Calculated properties

crystal	symmetry	system	theory	remark	result
GeSnO4	I41md	-	DFT-PBEsol	doubtful: it includes the strain energy of another functional's geometry	formation energy -1.73 eV/atom
SnBi₂Sb₂Te₇	P3m1	under biaxial strain of +0.8% in the (0001) plane	rev-vdW-DF2	-	volume 33.6 Å³/atom
titanium iron hydride TiFeH₂	Cmmm	(001) in-plane biaxial strain of -2.4%, no out-of-plane cell relaxation	DFT-PBE	-	density of states within about 0.2 eV of the Fermi level 0.665 states/eV per atom; largest spin moment on one atom 0.000 μB; energy relative to the unstrained cell 11.69 meV/atom; mean in-plane stress, positive in tension -11.64 GPa
magnesium zinc chloride MgZnCl₄	C2/m	under biaxial strain of -1.6% in the (100) plane	HSE06@PBE	-	computed smallest direct gap 6.151 eV
GeSi₂N₄	Pm	-	SCAN	-	computed band gap 4.10 eV
V-Al compound VAl₅	R3̄c	-	PET-MAD-S 1.6 (machine-learned potential)	without LO-TO splitting	highest zone-center phonon 404 cm-1
ZrTe2	P-3m1	-0.75% biaxial strain in the (0001) plane	PBE+D3(BJ)	-	density of states within about 0.2 eV of the Fermi level 0.347 states/eV per atom; mean Fermi velocity 5.542 10⁵ m/s; energy relative to the unstrained cell 0.880 meV/atom; mean in-plane stress, positive in tension -0.656 GPa
magnesium cadmium zinc oxide MgCdZn₂O₄	P4mm	-	LAK	-	computed smallest direct gap 2.986 eV